Relaxed structures from a DFT study of Mg on Zn's site at the perfect screw dislocation in ZnS (F-43m)

They can include metastable forms and reference structures, such as a clean host or a free molecule. Learned potentials proposed many of the starting structures, and made any amorphous part.

The defect in the dipole's cell (MgS288Zn287, charge +2), relaxed in r2SCAN:
576
Lattice="20.1315 -18.6379 1.9058 19.5898 18.6379 -1.9058 0 0 15.2456" pbc="T T T"
Zn 27.184 9.745 -0.755
Zn 24.971 6.649 -0.668
Zn 13.947 9.656 -0.689
S 24.976 8.979 -0.615
S 13.949 11.984 -0.64
S 22.776 5.851 -0.547
Zn 18.359 6.574 -0.534
S 18.361 8.906 -0.545
Zn 20.557 9.705 -0.52
S 20.548 12.037 -0.403
Zn 16.138 12.77 -0.444
Zn 22.741 12.836 -0.44
S 16.103 15.094 -0.194
S 22.695 15.166 -0.21
Zn 18.281 15.904 -0.139
S 1.879 -0.38 0.162
Zn 4.058 0.429 0.215
Zn 37.179 0.355 0.243
Zn 25.158 -2.66 0.275
S 34.995 -0.458 0.33
Zn 11.914 -2.744 0.399
S 8.467 -0.348 0.411
S 4.029 2.753 0.445
S 29.682 -3.45 0.541
Zn 32.729 3.45 0.632
Zn 6.219 3.539 0.62
Zn 30.534 0.344 0.709
S 6.224 5.868 0.669
Zn 29.663 -5.778 0.781
S 30.525 2.677 0.83
S 32.715 5.786 0.782
Zn 8.431 6.611 0.888
Zn 10.634 9.711 0.95
Zn 28.295 6.619 1.013
Zn 9.792 -5.763 1.124
S 10.653 2.68 1.067
S 12.85 5.78 1.121
S 28.289 8.955 1.124
Zn 10.63 0.352 1.162
S 26.08 5.888 1.223
S 15.055 8.883 1.229
S 7.589 -6.554 1.301
Zn 12.861 3.444 1.27
Zn 26.074 3.566 1.263
Zn 15.053 6.551 1.278
Zn 23.866 9.739 1.311
S 9.805 -3.429 1.36
S 28.385 -0.371 1.425
S 17.283 2.681 1.443
S 19.471 5.813 1.378
Zn 21.667 6.612 1.363
S 21.668 8.944 1.378
Zn 17.252 9.67 1.358
S 23.858 12.073 1.444
Zn 31.79 -2.747 1.504
S 23.89 2.752 1.455
Zn 19.477 3.482 1.489
S 17.246 12.001 1.458
Zn 19.436 12.802 1.515
Zn 5.29 -2.662 1.63
S 15.125 -0.458 1.57
S 21.724 -0.385 1.735
Zn 17.31 0.351 1.659
Zn 23.901 0.426 1.688
S 19.393 15.129 1.745
Zn 21.576 15.938 1.725
S 19.661 -3.509 2.062
Zn 15.251 -2.763 2.077
Zn 21.846 -2.704 2.084
S 5.165 -0.356 2.103
S 38.304 -0.416 2.118
Zn 0.766 0.394 2.09
S 26.29 -3.442 2.231
Zn 19.749 -15.153 2.32
Zn 19.706 -5.838 2.292
S 13.081 -3.554 2.311
Zn 28.471 -2.637 2.29
Zn 33.851 0.311 2.286
Zn 7.335 0.451 2.319
S 17.558 -15.954 2.366
S 19.744 -12.821 2.431
Zn 21.939 -12.025 2.444
S 21.942 -9.691 2.429
S 17.516 -6.633 2.351
S 24.136 -6.566 2.363
Zn 15.327 -12.082 2.532
Zn 17.523 -8.966 2.451
Zn 24.14 -8.901 2.496
Zn 26.338 -5.784 2.476
S 31.678 -0.523 2.493
S 33.833 2.651 2.507
S 7.333 2.769 2.538
S 15.327 -9.749 2.581
Zn 13.102 -5.872 2.556
S 28.561 -9.691 2.683
S 30.768 -6.593 2.732
Zn 31.613 6.589 2.714
Zn 29.412 3.501 2.775
S 9.54 5.816 2.822
Zn 10.903 -8.917 2.86
Zn 9.536 3.48 2.929
S 29.41 5.832 2.888
S 11.74 8.912 2.885
S 10.901 -6.58 2.984
Zn 11.744 6.577 3
Zn 13.947 9.655 3.122
Zn 27.184 9.745 3.057
Zn 32.97 -5.877 3.161
Zn 6.471 -5.784 3.239
S 11.802 -0.519 3.217
S 13.968 2.65 3.207
S 27.194 2.844 3.159
S 16.162 5.778 3.199
Zn 24.975 6.644 3.15
S 24.977 8.976 3.2
S 13.948 11.983 3.172
Zn 16.164 3.445 3.328
S 22.778 5.85 3.266
Zn 18.359 6.574 3.277
S 18.361 8.906 3.266
Zn 20.557 9.704 3.291
S 32.951 -3.562 3.403
Zn 8.587 -2.62 3.42
Zn 13.977 0.309 3.428
Mg 27.214 0.442 3.397
S 20.59 2.717 3.407
Zn 22.782 3.52 3.36
S 20.548 12.037 3.408
Zn 16.138 12.769 3.367
Zn 22.742 12.836 3.371
S 6.419 -3.446 3.488
Zn 35.121 -2.764 3.636
S 18.435 -0.418 3.595
S 24.957 -0.384 3.628
Zn 20.62 0.39 3.625
S 16.102 15.094 3.619
S 22.695 15.166 3.601
Zn 18.28 15.904 3.672
Zn 18.547 -2.736 3.946
S 16.367 -3.541 4.001
S 22.958 -3.487 4.02
S 1.879 -0.381 3.974
Zn 4.059 0.429 4.026
Zn 25.142 -2.681 4.093
S 34.999 -0.459 4.142
Zn 37.181 0.354 4.054
S 20.862 -15.917 4.213
S 20.816 -6.605 4.211
Zn 23.01 -5.815 4.248
Zn 11.914 -2.744 4.211
S 8.467 -0.348 4.222
Zn 16.438 -15.19 4.293
Zn 23.052 -15.117 4.26
Zn 18.63 -12.064 4.344
Zn 20.827 -8.937 4.328
Zn 16.405 -5.867 4.254
S 4.029 2.753 4.257
S 16.435 -12.856 4.423
S 23.049 -12.786 4.353
S 18.632 -9.729 4.355
S 25.251 -9.668 4.418
S 14.217 -6.647 4.45
S 27.455 -6.56 4.412
S 29.675 -3.441 4.359
Zn 32.724 3.444 4.443
Zn 6.219 3.539 4.432
Zn 25.246 -12.001 4.467
Zn 14.218 -8.976 4.5
S 6.224 5.867 4.481
Zn 27.456 -8.898 4.562
Zn 29.66 -5.772 4.591
Zn 30.518 0.344 4.561
S 30.513 2.672 4.64
S 32.712 5.781 4.593
S 12.013 -9.714 4.736
Zn 8.431 6.611 4.699
Zn 28.295 6.616 4.824
Zn 10.633 9.714 4.761
Zn 9.792 -5.763 4.936
S 10.653 2.68 4.878
S 12.85 5.78 4.932
S 28.289 8.952 4.936
Zn 10.63 0.352 4.973
S 26.081 5.882 5.048
S 15.056 8.882 5.041
S 7.589 -6.555 5.113
Zn 12.861 3.444 5.081
Zn 26.077 3.559 5.093
Zn 15.053 6.551 5.089
Zn 23.866 9.739 5.123
S 9.805 -3.429 5.171
S 19.471 5.812 5.189
Zn 21.667 6.612 5.175
S 21.668 8.944 5.19
Zn 17.252 9.67 5.169
Zn 31.789 -2.749 5.313
S 17.283 2.681 5.255
S 23.89 2.751 5.271
Zn 19.476 3.482 5.301
S 17.247 12.001 5.269
S 23.858 12.073 5.256
Zn 19.436 12.801 5.326
Zn 5.29 -2.662 5.442
S 15.125 -0.458 5.382
S 28.367 -0.396 5.372
Zn 17.31 0.351 5.471
Zn 23.895 0.426 5.518
Zn 21.576 15.938 5.536
S 21.719 -0.387 5.561
S 19.393 15.129 5.556
S 19.659 -3.511 5.874
Zn 15.251 -2.764 5.888
Zn 21.843 -2.706 5.895
S 5.166 -0.356 5.915
S 38.304 -0.416 5.931
Zn 0.766 0.393 5.902
S 26.289 -3.455 6.042
Zn 19.749 -15.154 6.132
Zn 19.704 -5.839 6.104
S 13.081 -3.555 6.122
Zn 28.475 -2.651 6.139
Zn 33.858 0.311 6.096
Zn 7.335 0.451 6.13
S 17.558 -15.954 6.178
S 19.743 -12.822 6.243
S 21.94 -9.693 6.241
S 17.515 -6.635 6.163
S 24.132 -6.571 6.175
Zn 15.324 -12.085 6.344
Zn 21.938 -12.027 6.256
Zn 17.521 -8.968 6.263
Zn 24.138 -8.905 6.308
Zn 26.334 -5.79 6.287
S 31.69 -0.527 6.311
S 33.832 2.652 6.318
S 7.333 2.769 6.349
S 15.326 -9.752 6.393
Zn 13.102 -5.873 6.367
S 28.561 -9.691 6.495
S 30.766 -6.589 6.544
Zn 31.605 6.579 6.525
Zn 29.399 3.479 6.593
S 9.54 5.816 6.634
Zn 10.902 -8.918 6.672
Zn 9.536 3.48 6.74
S 29.4 5.813 6.7
S 11.74 8.913 6.696
S 10.901 -6.581 6.796
Zn 11.744 6.578 6.811
Zn 13.947 9.655 6.934
Zn 27.184 9.744 6.869
Zn 32.969 -5.878 6.973
S 11.802 -0.52 7.028
S 13.968 2.65 7.018
S 27.193 2.761 6.981
S 16.162 5.778 7.01
Zn 24.972 6.646 6.967
S 24.976 8.976 7.014
S 13.949 11.983 6.984
Zn 6.471 -5.784 7.051
Zn 16.164 3.444 7.139
S 22.776 5.851 7.079
Zn 18.359 6.574 7.088
S 18.361 8.906 7.077
Zn 20.557 9.704 7.102
S 32.949 -3.562 7.215
Zn 8.587 -2.62 7.232
Zn 13.976 0.309 7.24
Zn 27.2 0.443 7.229
S 20.589 2.718 7.22
Zn 22.78 3.522 7.172
S 20.548 12.037 7.219
Zn 16.138 12.769 7.178
Zn 22.741 12.835 7.183
S 6.418 -3.446 7.3
Zn 35.12 -2.764 7.448
S 18.432 -0.418 7.409
S 25.025 -0.361 7.43
Zn 20.614 0.391 7.443
S 16.102 15.094 7.43
S 22.695 15.166 7.413
Zn 18.281 15.904 7.483
S 16.367 -3.542 7.813
S 22.968 -3.475 7.829
Zn 18.546 -2.737 7.758
S 1.879 -0.381 7.785
Zn 4.059 0.429 7.838
Zn 25.155 -2.668 7.895
Zn 37.181 0.354 7.866
S 20.862 -15.917 8.025
S 20.82 -6.6 8.022
Zn 11.913 -2.745 8.023
S 34.998 -0.459 7.956
S 8.466 -0.349 8.034
Zn 16.438 -15.19 8.104
Zn 23.052 -15.117 8.072
Zn 20.828 -8.934 8.14
Zn 16.404 -5.869 8.065
Zn 23.014 -5.806 8.058
S 4.029 2.753 8.068
S 16.435 -12.856 8.234
S 23.049 -12.787 8.164
Zn 18.63 -12.062 8.155
S 18.633 -9.728 8.167
S 25.251 -9.668 8.23
S 27.454 -6.561 8.224
S 29.674 -3.442 8.179
Zn 6.219 3.539 8.244
Zn 25.246 -12.001 8.279
Zn 14.215 -8.98 8.312
S 14.215 -6.65 8.261
Zn 32.725 3.446 8.255
S 6.224 5.868 8.293
Zn 27.456 -8.899 8.375
Zn 29.658 -5.775 8.407
Zn 30.502 0.351 8.36
S 32.711 5.782 8.405
S 12.009 -9.722 8.547
S 30.516 2.677 8.455
Zn 8.432 6.611 8.511
Zn 28.293 6.612 8.636
Zn 10.634 9.714 8.573
Zn 9.792 -5.764 8.747
S 10.653 2.68 8.689
S 12.85 5.78 8.743
S 28.288 8.948 8.747
Zn 10.629 0.352 8.784
S 7.589 -6.556 8.925
Zn 12.86 3.444 8.892
Zn 26.082 3.538 8.9
S 26.084 5.866 8.853
Zn 15.053 6.551 8.9
S 15.056 8.883 8.852
Zn 23.865 9.74 8.935
S 9.805 -3.429 8.983
S 19.47 5.813 9.001
Zn 21.665 6.613 8.987
S 21.667 8.945 9.002
Zn 17.252 9.67 8.98
Zn 31.791 -2.746 9.127
S 28.338 -0.354 9.129
S 17.283 2.681 9.066
S 23.89 2.749 9.08
Zn 19.475 3.483 9.113
S 17.247 12.001 9.08
S 23.858 12.073 9.068
Zn 19.436 12.802 9.137
S 15.124 -0.458 9.194
Zn 5.29 -2.662 9.253
Zn 17.308 0.351 9.285
Zn 23.918 0.426 9.317
Zn 21.576 15.939 9.347
S 21.738 -0.384 9.366
S 19.393 15.129 9.368
S 19.663 -3.508 9.685
Zn 15.251 -2.764 9.7
Zn 21.848 -2.703 9.706
S 5.165 -0.356 9.726
S 38.305 -0.416 9.742
Zn 0.767 0.394 9.713
Zn 19.749 -15.153 9.943
Zn 19.706 -5.837 9.916
S 13.081 -3.556 9.934
S 26.285 -3.449 9.851
Zn 28.456 -2.623 9.929
Zn 33.848 0.312 9.906
Zn 7.335 0.45 9.942
S 17.557 -15.954 9.989
S 17.516 -6.634 9.974
S 24.133 -6.567 9.985
S 19.743 -12.821 10.054
Zn 21.938 -12.025 10.067
S 21.941 -9.691 10.052
Zn 17.522 -8.967 10.075
Zn 24.138 -8.902 10.119
Zn 26.336 -5.787 10.099
S 31.674 -0.523 10.116
S 33.832 2.652 10.129
Zn 15.324 -12.084 10.156
S 15.326 -9.751 10.204
Zn 13.101 -5.874 10.179
S 7.333 2.769 10.161
S 28.561 -9.691 10.307
Zn 31.606 6.581 10.338
S 30.767 -6.589 10.356
Zn 29.401 3.482 10.406
S 9.54 5.816 10.445
Zn 10.901 -8.921 10.483
S 29.401 5.816 10.512
S 11.741 8.911 10.507
S 10.9 -6.584 10.607
Zn 9.536 3.48 10.551
Zn 11.745 6.577 10.623
Zn 13.948 9.656 10.745
Zn 27.184 9.742 10.679
Zn 32.97 -5.877 10.784
S 11.801 -0.52 10.839
S 13.967 2.65 10.829
S 27.196 2.768 10.794
S 16.161 5.778 10.822
Zn 24.975 6.639 10.772
S 24.977 8.971 10.822
S 13.949 11.984 10.795
Zn 6.471 -5.785 10.862
S 22.777 5.85 10.889
Zn 18.358 6.575 10.9
S 18.36 8.907 10.889
Zn 20.556 9.705 10.914
S 32.951 -3.561 11.026
Zn 8.587 -2.621 11.043
Zn 27.2 0.452 11.019
S 20.59 2.718 11.03
Zn 16.163 3.445 10.95
Zn 22.781 3.52 10.982
S 20.547 12.038 11.031
Zn 16.139 12.77 10.99
Zn 22.741 12.837 10.994
S 6.418 -3.447 11.111
Zn 13.975 0.309 11.051
S 18.439 -0.417 11.218
S 25.029 -0.357 11.239
Zn 20.624 0.391 11.249
S 16.103 15.094 11.241
S 22.695 15.167 11.224
Zn 35.121 -2.764 11.259
Zn 18.281 15.904 11.295
S 16.369 -3.541 11.624
S 22.97 -3.473 11.641
Zn 18.548 -2.736 11.569
S 1.879 -0.38 11.597
Zn 4.059 0.429 11.649
Zn 25.156 -2.663 11.709
Zn 37.18 0.355 11.676
S 20.862 -15.917 11.836
S 20.821 -6.599 11.834
Zn 11.913 -2.745 11.834
S 34.997 -0.458 11.763
S 8.466 -0.349 11.845
Zn 16.438 -15.19 11.915
Zn 23.052 -15.116 11.883
Zn 16.405 -5.867 11.877
Zn 23.015 -5.804 11.87
S 4.029 2.753 11.879
S 16.435 -12.856 12.045
S 23.049 -12.785 11.975
Zn 18.63 -12.062 11.967
S 18.634 -9.727 11.978
S 25.251 -9.666 12.041
Zn 20.828 -8.933 11.951
S 27.455 -6.558 12.036
S 29.673 -3.434 11.982
Zn 25.246 -12 12.09
Zn 14.215 -8.979 12.123
S 14.216 -6.649 12.073
Zn 32.727 3.447 12.066
Zn 6.219 3.539 12.055
S 6.224 5.868 12.103
Zn 27.457 -8.896 12.186
Zn 29.659 -5.767 12.216
Zn 30.5 0.355 12.167
S 32.713 5.784 12.216
S 30.519 2.681 12.267
Zn 8.431 6.611 12.322
S 12.009 -9.721 12.359
Zn 28.294 6.614 12.448
Zn 10.634 9.712 12.383
S 10.653 2.68 12.501
Zn 9.791 -5.765 12.558
Zn 10.629 0.352 12.596
S 12.85 5.78 12.555
S 28.288 8.95 12.558
S 7.589 -6.557 12.736
Zn 12.861 3.443 12.704
Zn 26.083 3.542 12.711
S 26.084 5.869 12.663
Zn 15.053 6.551 12.712
S 15.056 8.883 12.663
Zn 23.864 9.741 12.742
S 9.805 -3.43 12.794
S 19.47 5.813 12.812
Zn 21.665 6.613 12.797
S 21.667 8.945 12.812
Zn 17.252 9.67 12.793
Zn 31.789 -2.749 12.936
S 28.337 -0.354 12.915
S 17.282 2.681 12.877
S 23.891 2.752 12.891
Zn 19.475 3.483 12.922
S 17.247 12.001 12.892
S 23.858 12.074 12.877
Zn 19.436 12.802 12.949
S 15.124 -0.458 13.004
Zn 5.29 -2.662 13.064
Zn 17.308 0.352 13.092
Zn 23.922 0.429 13.127
S 21.741 -0.382 13.176
S 19.393 15.13 13.179
Zn 21.576 15.939 13.159
S 19.665 -3.507 13.497
Zn 15.251 -2.764 13.511
Zn 21.85 -2.701 13.518
S 5.165 -0.356 13.538
Zn 0.765 0.394 13.524
S 38.303 -0.416 13.553
Zn 19.708 -5.836 13.727
S 13.081 -3.555 13.745
S 26.287 -3.446 13.663
Zn 28.46 -2.622 13.737
Zn 33.855 0.314 13.715
S 17.558 -15.954 13.8
Zn 19.749 -15.153 13.754
S 17.518 -6.632 13.786
S 24.135 -6.565 13.797
Zn 7.335 0.451 13.753
S 19.744 -12.821 13.865
Zn 21.939 -12.025 13.879
S 21.942 -9.69 13.863
Zn 17.523 -8.966 13.886
Zn 24.139 -8.9 13.93
Zn 26.337 -5.784 13.91
S 31.681 -0.521 13.917
S 33.835 2.654 13.94
Zn 15.325 -12.083 13.967
S 15.327 -9.75 14.016
Zn 13.102 -5.873 13.99
S 7.333 2.769 13.972
S 28.561 -9.69 14.118
Zn 31.607 6.582 14.149
S 30.768 -6.592 14.163
Zn 29.405 3.483 14.219
Zn 10.902 -8.92 14.295
S 9.54 5.816 14.257
S 29.402 5.819 14.325
S 11.74 8.912 14.318
S 10.9 -6.583 14.418
Zn 9.536 3.48 14.363
Zn 11.744 6.577 14.434
Zn 32.97 -5.875 14.595
S 13.968 2.65 14.641
S 27.197 2.772 14.604
S 16.162 5.778 14.633
Zn 6.471 -5.784 14.673
S 11.802 -0.52 14.651
S 32.951 -3.559 14.837
Zn 27.206 0.455 14.81
S 20.588 2.718 14.84
Zn 16.164 3.445 14.762
Zn 22.779 3.521 14.793
S 6.418 -3.446 14.922
Zn 8.587 -2.62 14.854
Zn 13.976 0.309 14.862
S 18.434 -0.418 15.027
Zn 35.121 -2.763 15.07
S 25.033 -0.353 15.052
Zn 20.616 0.392 15.054
S 16.368 -3.541 15.435
Zn 18.547 -2.736 15.38
S 22.972 -3.471 15.453
S 20.862 -15.917 15.647
S 20.823 -6.598 15.645
Zn 16.44 -15.189 15.727
Zn 23.052 -15.117 15.694
Zn 16.405 -5.867 15.688
Zn 23.017 -5.803 15.682
S 23.049 -12.786 15.787
Zn 18.632 -12.061 15.778
S 18.635 -9.726 15.789
Zn 20.829 -8.932 15.763
S 27.455 -6.559 15.847
S 16.437 -12.854 15.856
Zn 25.246 -12 15.901
S 25.251 -9.667 15.852
Zn 14.216 -8.979 15.934
S 14.216 -6.648 15.884
Zn 27.456 -8.897 15.997
S 12.01 -9.719 16.17
